[r2SCAN ΔSCF on r2SCAN+rVV10 geometries] (0001)-oriented wurtzite-phase ZnO, surface-hydroxylated to 5.6 bridging OH groups/nm², F atom (bonded to Mo; accepting an H bond from O; one of 5 alike) of intact adsorbed MoF6, coverage 0.92 × 10¹⁴ cm⁻² (remark: not checked against measurements; the slab has an unscreened polarization field; partly dissociated, with a bond stretched by over 18%; a bond of the surface opens): E_B(F 1s) − E_B(F 1s, F bonded to Mo in MoF6 gas) = -5.45 eV, ΔBE_initial(F 1s) vs. F bonded to Mo in MoF6(g) = -4.37 eV, screening contribution to the F 1s binding energy shift with respect to F bound to Mo in gaseous MoF6 = -1.08 eV
[rev-vdW-DF2] the reaction Si3H8* + I* → SiH3SiH2SiH2* + HI* on Mo/Si-terminated tetragonal MoSi2(110) (remark: this method missed its lab check; an adsorbate has partly split): ΔE‡ from the separately adsorbed reactants = 1.10 eV